DFT results

[r2SCAN+rVV10] α-cristobalite SiO2(101) with 4.9 single silanols per nm², band of the Ta-O stretch of OH bonded to Hf and Ta (one mode per cell) at the reacting site after the step Ta-O-H* + HfCl4 → Ta-O-HfCl3* + HCl (earlier: TaCl5 binds at O-H and loses Cl as HCl, then H2O replaces the grafted group's Cl with OH, releasing HCl (four times)), 1.6 nm² cell (remark: not checked against measurements; the product may have lower forms): IR intensity per cell from the dynamic dipole normal to the surface = 67 km/mol
[DFT (PBEsol)] a-HfO₂ terminated by OH at an areal density of 6.7 nm⁻², band of the O-H stretch of weakly hydrogen-bonded OH bonded to two Hf (one mode per cell) at the reacting site after the step O-H* + SiMe3(NMe2) → O-SiMe3* + HNMe2, 1.2 nm² cell (remark: not checked against measurements; one small patch, and a learned potential made the glass; the product may have lower forms): IR intensity per cell from the dynamic dipole normal to the surface = 170 km/mol
[DFT (PBEsol)] dimerized Si(100) slab (2×1 reconstruction, one terminal H per dimer atom), band of the bend of CH bonded to two C (the 9th highest in wavenumber of 9 such; one mode per cell) at the reacting site after the step Si-H* + SiPh(OMe)3 → Si-SiPh(OMe)2* + MeOH, 1.2 nm² cell (remark: not checked against measurements; the product may have lower forms; rough, from few k-points): integrated IR absorption intensity per cell, summed over both in-plane polarisations = 36 km/mol
[rev-vdW-DF2] a-InGaZnO₄ terminated by OH at an areal density of 6.9 nm⁻², band of the Sn-O stretch of O bonded to Ga, In and Sn (mixed with the In-O stretch of O bonded to Ga, In and Sn; Ga-O stretch of O bonded to Ga, In and Sn; one mode per cell) at the reacting site after the step O-SnMe3* + H2O → O-SnMe2(OH)* + CH4 (earlier: SnMe4 binds at O-H and loses Me as CH4), 1.2 nm² cell (remark: not checked against measurements; one small patch, and a learned potential made the glass; the product may have lower forms): IR intensity per cell from the dynamic dipole normal to the surface = 2.1 km/mol
[DFT (PBEsol)] clean β-Si₃N₄(0001) slab, band of the rock of CH3 bonded to N (mixed with the rock of CH3 bonded to C; the 3rd highest in wavenumber of 3 such; 2 modes per cell) at the reacting site after the step Hf(NEtMe)4 → Hf(NEtMe)3* + NEtMe*, 1.5 nm² cell (remark: not checked against measurements; the product may have lower forms): IR intensity per cell from the dynamic dipole normal to the surface = 0.2 km/mol